Simulation summary

Sc₂Ru₃Sn₅ (I4̄3m, No. 217) was studied in HSE06, where its calculated bandgap equals 0.00 eV.

Ba2OS (Cmc21) was studied in HSE06, where its calculated bandgap equals 3.28 eV.

Within r2SCAN, Mn₂₂AlC₆ (Fm3̄m, No. 225) is found to have a calculated bandgap of 0.00 eV.

Within HSE06, NiTeSe (P3m1) is found to have a calculated bandgap of 0.00 eV.